HSE06 run on Ga6 Hf1 Ti5 in Immm, No. 71, neutral point defect Ti_Ga (next to 4 Ga, 1 Hf and 7 Ti), 36 atoms per supercell finished: near-Fermi-level density of states (DOS, window half-width ≈ 0.4 eV) = 0.558 states/eV per atom
PBEsol run on Y2Co2Ga in P4/mbm finished: near-Fermi-level density of states (DOS, window half-width ≈ 0.4 eV) = 0.930 states/eV per atom, spin polarization around the Fermi energy = -12.49 %, VRH shear modulus G = 39.80 GPa, E_Hill = 104.9 GPa, elastic constant C11 = 136.9 GPa, elastic constant C12 = 65.39 GPa
SOGGA run on Ag5 F6 in C2/m, No. 12, neutral point defect V_Ag (site 2 of 3), 33 atoms per supercell finished: near-Fermi-level density of states (DOS, window half-width ≈ 0.4 eV) = 0.488 states/eV per atom
LDA run on A15 Nb3Al in Pm-3n, No. 223, point defect Li_Al, 25% Li-doped finished: near-Fermi-level density of states (DOS, window half-width ≈ 0.4 eV) = 1.242 states/eV per atom
HSE03 run on Nb5 Si3 in Fmmm, No. 69, point defect Bi_Nb (4-fold site), 1 out of 20 finished: near-Fermi-level density of states (DOS, window half-width ≈ 0.4 eV) = 0.416 states/eV per atom
rVV10 run on W3GeSi5 in Fmm2, Nb substituting for W (next to 3 Ge and 7 Si), 8.33% Nb finished: near-Fermi-level density of states (DOS, window half-width ≈ 0.4 eV) = 0.189 states/eV per atom
PBEsol run on rock salt TiC, point defect S_C, 1 out of 27 finished: near-Fermi-level density of states (DOS, window half-width ≈ 0.4 eV) = 0.193 states/eV per atom
PBEsol run on Au2 Ir1 Sc1 in P4/mmm, No. 123 finished: near-Fermi-level density of states (DOS, window half-width ≈ 0.4 eV) = 0.189 states/eV per atom
PBEsol run on CaPdIn6 in P4/mmm finished: near-Fermi-level density of states (DOS, window half-width ≈ 0.4 eV) = 0.337 states/eV per atom
r2SCAN run on Ca2Pt3AuGe4 in C222 finished: near-Fermi-level density of states (DOS, window half-width ≈ 0.4 eV) = 0.400 states/eV per atom
r2SCAN run on Au1 Be12 in I4/mmm, No. 139, neutral point defect V_Be (site 2 of 3), 52 atoms per supercell finished: near-Fermi-level density of states (DOS, window half-width ≈ 0.4 eV) = 0.202 states/eV per atom
HSE06 run on Nb2Si3C5 in P3m1 finished: near-Fermi-level density of states (DOS, window half-width ≈ 0.4 eV) = 0.258 states/eV per atom
PBEsol run on A15 V3Ge, point defect As_V, 1 out of 24 finished: near-Fermi-level density of states (DOS, window half-width ≈ 0.4 eV) = 1.024 states/eV per atom
HSE06 run on Ga3 Ti12 Zn1 in P4/mmm, No. 123, neutral point defect Zn_Ti (site 2 of 5), 32 atoms per supercell finished: near-Fermi-level density of states (DOS, window half-width ≈ 0.4 eV) = 0.706 states/eV per atom
HISS run on Al1 Ir1 Ni1 Y2 in Imm2, No. 44, neutral point defect V_Ni, 30 atoms per supercell finished: near-Fermi-level density of states (DOS, window half-width ≈ 0.4 eV) = 0.510 states/eV per atom
MS-PBEl run on Ag5 Au4 In1 Sn2 in P3m1, No. 156, neutral point defect Sn_In, 48 atoms per supercell finished: near-Fermi-level density of states (DOS, window half-width ≈ 0.4 eV) = 0.303 states/eV per atom
r2SCAN run on Cd1 Ge2 Mn2 Re1 in Cccm, No. 66 finished: near-Fermi-level density of states (DOS, window half-width ≈ 0.4 eV) = 0.451 states/eV per atom, spin polarization around the Fermi energy = -42.58 %, VRH shear modulus G = 56.13 GPa, E_Hill = 144.2 GPa, maximum spin magnetic moment on a single atom = 3.590 Bohr magnetons, mixing energy relative to Mn3CdGe2 and Re3CdGe2 in the P6/mmm structure = -37.10 meV/atom
HSE06 run on yuanjiangite (AuSn), point defect Zr_Sn, 1 out of 16 finished: near-Fermi-level density of states (DOS, window half-width ≈ 0.4 eV) = 0.349 states/eV per atom
PBEsol run on CaCrMoO6 in Cm finished: near-Fermi-level density of states (DOS, window half-width ≈ 0.4 eV) = 0.332 states/eV per atom, spin polarization around the Fermi energy = 67.73 %, maximum spin magnetic moment on a single atom = 1.046 Bohr magnetons
r2SCAN run on Cr3 W1 in P4/mmm, No. 123, neutral point defect V_Cr (next to 8 Cr), 32 atoms per supercell (remark: doubtful) finished: near-Fermi-level density of states (DOS, window half-width ≈ 0.4 eV) = 0.391 states/eV per atom, spin polarization around the Fermi energy = -36.86 %, total spin moment per cell = 4.993 Bohr magnetons, maximum spin magnetic moment on a single atom = 2.704 Bohr magnetons
v2-sregTM run on Au4 Ba3 Mg4 in Immm, No. 71 finished: near-Fermi-level density of states (DOS, window half-width ≈ 0.4 eV) = 0.560 states/eV per atom
MS0 run on Ga3 In4 Sr1 in P4/mmm, No. 123 finished: near-Fermi-level density of states (DOS, window half-width ≈ 0.4 eV) = 0.329 states/eV per atom
HSE06 run on Ag1 Mn1 Zn1 in P4/nmm, No. 129, neutral point defect V_Zn, 24 atoms per supercell finished: near-Fermi-level density of states (DOS, window half-width ≈ 0.4 eV) = 0.282 states/eV per atom, spin polarization around the Fermi energy = -25.59 %, total spin moment per cell = 29.72 Bohr magnetons, maximum spin magnetic moment on a single atom = 3.832 Bohr magnetons
PBEsol run on In1 Pd2 Sb1 in P-6m2, No. 187 finished: near-Fermi-level density of states (DOS, window half-width ≈ 0.4 eV) = 0.469 states/eV per atom